Computed values

With r2SCAN, we obtain for delafossite CuAlO₂ (R-3m, #166) (+2% uniaxial strain along [0001]) a strain energy per atom of 6.571 meV/atom and a stress along the uniaxial loading direction (positive for tension) of 10.78 GPa.
Calculations on Ag₂ZnSiS₂Te₂ (Fmm2, #42) with r2SCAN-L yield a ΔH_f of -0.3 eV/atom.